{"formula": "tetragonal Ca4Se3S", "sg": "P4/mmm", "xc": "r2SCAN+rVV10", "highest phonon frequency [cm-1]": 313, "highest longitudinal phonon frequency at gamma [cm-1]": 313, "mean phonon frequency [cm-1]": 166, "Debye temperature of the mean phonon frequency [K]": 318, "widest phonon gap [cm-1]": 0, "zero point energy [meV/atom]": 30.9}
{"formula": "tetragonal YAsOSe2", "sg": "P4/nmm", "xc": "r2SCAN+rVV10", "remark": "has imaginary modes; may be too low, without LO-TO splitting", "highest phonon frequency [cm-1]": 616}
{"formula": "InSi23", "sg": "Pm-3n", "xc": "r²SCAN", "highest phonon frequency [cm-1]": 470, "mean phonon frequency [cm-1]": 307, "Debye temperature of the mean phonon frequency [K]": 590, "widest phonon gap [cm-1]": 0, "zero point energy [meV/atom]": 57.2, "isochoric specific heat at 298 K [J/(g K)]": 0.643}
{"formula": "orthorhombic Al4SrBaO8", "sg": "Imm2", "xc": "r²SCAN", "highest phonon frequency [cm-1]": 961, "highest longitudinal phonon frequency at gamma [cm-1]": 961, "mean phonon frequency [cm-1]": 423, "Debye temperature of the mean phonon frequency [K]": 811, "widest phonon gap [cm-1]": 23, "zero point energy [meV/atom]": 78.6}